HSE06 hybrid DFT run on Sr₂RuGa₆ in P3̄, trigonal, Hg substitutional on Ga (Hg_{Ga}), 1-in-18 replacement finished: ΔE_sub = 0.33 eV
r2SCAN meta-GGA run on SrTe₃(1 0 0) surface in P4̄2₁m, tetragonal, slab thickness = 7.8 Å finished: ionisation energy = 5.43 eV